DFT results

Within DFT (PBE), a neutral vacancy (VAu) in fcc gold (27-atom simulation cell) (remark: doubtful) is found to have a density of states within about 0.4 eV of the Fermi level of 0.335 states/eV per atom.
Within rev-vdW-DF2, zirconium disilicide (ZrSi2) in No. 15 is found to have a density of states within about 0.4 eV of the Fermi level of 0.247 states/eV per atom.
Si-site Ga (GaSi) in orthorhombic TiNiSi (x_Ga = 25%) was studied in DFT (PBEsol), where its density of states within about 0.4 eV of the Fermi level equals 0.637 states/eV per atom.
Ba2ZrRuO6 in No. 225 was studied in DFT (PBE), where its density of states within about 0.4 eV of the Fermi level equals 0.288 states/eV per atom, its spin polarisation near the Fermi level equals -63.99 % and its largest spin moment on one atom equals 1.364 μB.